{"compound": "ScIn2AlO6", "space_group": "R3", "system": "neutral Al-on-In antisite (site 2 of 2), 40-atom cell", "method": "LDA", "calculated widest DOS gap near the Fermi level E_F [eV]": 2.711, "calculated ε(lowest unoccupied) − ε(highest occupied) [eV]": 2.711}
{"compound": "tetragonal Sn₃Pd₄SrBa₂", "space_group": "P4̄m2, tetragonal", "method": "HSE06", "DOS near E_F (about ±0.4 eV) [states/eV per atom]": 0.491}
{"compound": "rhombohedral AlAg₃", "space_group": "R3̄m, rhombohedral", "method": "r2SCAN+rVV10", "DOS near E_F (about ±0.2 eV) [states/eV per atom]": 0.281}
{"compound": "tetragonal AgCu₂LiCl₄", "space_group": "I4̄, tetragonal", "method": "HSE06", "hole eff. mass (directional harmonic avg.) [mₑ]": 2.432, "median photon energy hν for optical transitions [eV]": 10.18, "energy of mixing ΔE_mix (reference states: LiAg₃Cl₄ and LiCu₃Cl₄, both in space group I4̄2m) [meV/atom]": 4.127}
{"compound": "Ni", "space_group": "Fm-3m", "system": "Hf substituting for Ni, 1 in 27", "method": "GGA-PBEsol", "DOS near E_F (about ±0.4 eV) [states/eV per atom]": 1.478, "electron spin polarization in an energy window around E_F [%]": -54.18, "largest single-site spin moment (m_max) [μB]": 0.604}
{"compound": "orthorhombic CuCN₂ (copper(II) cyanamide)", "space_group": "Cmcm, orthorhombic", "system": "(100) facet, 7.4 Å film", "method": "GGA-PBEsol", "surface energy γ [J/m2]": 0.72}
{"compound": "ordered BiSbS₁.₅Te₁.₅", "system": "Cd_Bi in a sheet, 1 in 4", "method": "r2SCAN+rVV10", "remark": "doubtful", "cell spin magnetic moment [μB]": 1}
{"compound": "monoclinic ScYN₂", "space_group": "C2/m, monoclinic", "system": "Yᵢ⁰, 32-atom cell, from the pure elements", "method": "r2SCAN+D3(BJ)-ATM", "remark": "doubtful: it includes the strain energy of another functional's geometry", "defect formation enthalpy ΔH_f [eV]": 7.64}